phenakite-type Be2GeO4: theory against experiment

Density
- calculated, DFT (r2SCAN): 3.89 g/cm³
- calculated, hybrid DFT (HSE06): 3.9 g/cm³
- calculated, r2SCAN+rVV10: 3.91 g/cm³
- lab: 3.868 g/cm³ (R-3)